{"compound": "gaseous Sn(SMe)4⁺", "system": "doublet, cation of: tetrakis(methanethiolato)tin", "method": "ωB97X-D3(BJ)", "q_Hirshfeld(Sn) [e]": 0.46, "least positive Hirshfeld charge on one methanethiolato ligand [e]": 0.06, "most positive Hirshfeld charge on one methanethiolato ligand [e]": 0.21, "unpaired spin population on tin from Hirshfeld analysis": 0.01, "lowest Hirshfeld spin population on one methanethiolato ligand": 0.00, "highest Hirshfeld spin population on one methanethiolato ligand": 0.53}
{"compound": "surface reaction Mo(N(CH3)2)4(ads) → Mo(CH3NCH2)(N(CH3)2)3(ads) + H(ads) on Mo(110) at a preadsorbed B coverage of 24.0 nm⁻²", "system": "supercell area of 1.75 nm²", "method": "rev-vdW-DF2", "remark": "this method puts whole depositions too far uphill; the search may have missed a lower arrangement of the layer", "Δ_rE for separately adsorbed species [eV]": -1.02}
{"compound": "Al3Sc", "space_group": "Pm-3m", "system": "free-standing 1.18 nm thick (111) film, 5 atomic layers, with 3.5 N atoms/nm² adsorbed in an ordered layer on the top face, 300 K, current along [1-21]", "method": "PBEsol on rescaled r²SCAN geometries", "remark": "not checked against measurements", "ballistic electrical conductance per unit transverse length [G₀/nm]": 4.61, "ballistic conductance per unit cross-sectional area [×10¹⁵ S/m²]": 0.304, "ballistic conductance per unit area relative to bulk": 0.536, "bulk-normalized conductivity (CRTA, same τ as bulk)": 0.243, "fraction of the adsorbate-free film's ballistic conductance along the same lattice direction": 0.870}
{"compound": "the aqueous cleavage of the Nb-O bond of NbO(OH)2-ONbO(OH)2 (a cluster model of Nb2O5) by OH⁻", "system": "3 further explicit waters, etchant at 1 mol/L, hydrolysis", "method": "ωB97M-V/SMD//B3LYP-D4", "remark": "this method missed its lab check; the change with temperature is unreliable; the metal has fewer neighbors than in many solids, so may react far more easily than its film; the metal may hold too few waters; ωB97M-V's barriers on metals are below measured ones; forms with a further bridge, which can be much lower, were left out", "Gibbs energy of activation at 80 °C taken as the largest increase from the reactants or any preceding minimum [kJ mol⁻¹]": 63.1, "base-10 logarithm of the per-bond Eyring rate in s⁻¹ at 80 °C and an etchant concentration of 1 mol L⁻¹": 3.5}
{"compound": "the aqueous cleavage of the Si-Si bond of Si(OH)F2-SiH3 (a cluster model of silicon) by OH⁻", "system": "3 further explicit waters, etchant at 1 mol/L, associative path", "method": "DLPNO-CCSD(T)/CBS//B3LYP-D4 plus ωB97M-V/SMD solvation", "remark": "this method missed its lab check", "ΔG of the reactant complex vs. separated reactants (25 °C) [kJ mol⁻¹]": -34.3, "first transition-state Gibbs energy referenced to infinitely separated reactants (silicon–oxygen bond formation and 2 hydrogen transfers, 25 °C) [kJ mol⁻¹]": 25.8, "Gibbs energy of the addition intermediate at 25 °C measured from the isolated reactants [kJ mol⁻¹]": -48.1, "Gibbs energy ΔG of the second TS (silicon–silicon bond cleavage and hydrogen transfer) relative to the separate reactants at 25 °C [kJ mol⁻¹]": 5.6, "ΔG of the product complex vs. separated reactants (25 °C) [kJ mol⁻¹]": -163.1}
{"compound": "alpha-tellurium(IV) oxide", "space_group": "P41212", "system": "N_O center, chemical potentials referenced to the elemental phases", "method": "r²SCAN with HSE06 band edges", "remark": "not checked against measurements", "defect formation energy E^f for a mid-gap Fermi level [eV]": 3.76, "thermodynamically stable charge state at E_F = E_VBM + E_g/2 [e]": -1}
{"compound": "SrTiO3 (perovskite, 8 f.u. cell, 1 Ce in place of Ti)", "system": "stress-free, space group R3", "method": "r²SCAN+rVV10", "remark": "not checked against measurements", "ECN of Ti": 5.3, "maximum displacement d_max of Ti from its ideal site [angstrom]": 0.19, "mean Ce–X distance (X = bonded atom) [angstrom]": 2.178, "shortest Ce bond length [angstrom]": 2.164, "ECN of Ce": 6, "maximum displacement d_max of Ce from its ideal site [angstrom]": 0.05}
{"compound": "clean Ir(111)", "system": "HfCl4 adsorbed, surface cell area 1.02 nm²", "method": "r²SCAN+rVV10", "minimum interatomic distance between Hf of the adsorbed molecule and Ir of the substrate surface [angstrom]": 2.54, "minimum interatomic distance between Cl of the adsorbed molecule and Ir of the substrate surface [angstrom]": 2.46, "maximum Hf-Cl bond elongation upon adsorption [%]": 9, "Q_Bader(adsorbate) [e]": 0.00}
{"compound": "•N=Si2 center near the interface of Si2N2O on Si(001)", "system": "4.7 Å into the amorphous Si2N2O from interface 2, total charge 0, reaction: N-H + H′2 → N-H′ + HH′", "method": "RPBE + transition-state theory with a kT/h prefactor", "remark": "one path at one site in one model; not checked against measurements", "log10(k_forward [s⁻¹]), ZPE included, at 125 °C": -19.0, "log10(k_forward [s⁻¹]), ZPE included, at 400 °C": -5.7, "log10 of the backward rate constant in s⁻¹, including ZPE correction, at 125 °C": -19.0, "log10 of the backward rate constant in s⁻¹, including ZPE correction, at 400 °C": -5.7}
{"compound": "hydroxylated bixbyite Y2O3(111) [3.1 bridging OH nm⁻², 2.1 OH nm⁻² → Cl]", "system": "reaction OH(surface) + HCl(g) → Cl(surface) + H2O(g), 1.94 nm² supercell", "method": "RPBE//r²SCAN+rVV10", "remark": "not checked against measurements", "avg. reaction energy, zero to current coverage [eV]": -0.77, "mean reaction energy between 1.0 nm⁻² and this coverage [eV]": -0.62}
{"compound": "O interstitial in 2:1:1 (In:Ga:Zn) amorphous In-Ga-Zn oxide", "system": "mean of the values at the individual sites", "method": "HSE06 (relaxed in HSE06)", "remark": "a learned potential made the glass; not checked against measurements, and a related check on crystals missed", "(0/-) charge transition level below the CBM [eV]": 0.49, "(-/2-) charge transition level below the CBM [eV]": 1.27, "(0/2-) charge transition level above the VBM [eV]": 1.51, "(0/-) charge transition level above the VBM [eV]": 1.91, "(-/2-) charge transition level above the VBM [eV]": 1.11}
{"compound": "gas-phase dissociative ionization e⁻ + Rh(EtCp) → Rh⁺ + EtCp + 2 e⁻", "method": "r²SCAN-D4//ωB97X-D3(BJ)", "remark": "not checked against measurements; an atom's spin-orbit lowering may be too small", "reaction threshold energy from thermochemistry at 0 K [eV]": 10.75}